Computed values

vdW-DF-C09 run on ordered Mg0.5Cd0.5O (space group Pmmn, no. 59) finished: theoretical minimum direct energy gap = 1.586 eV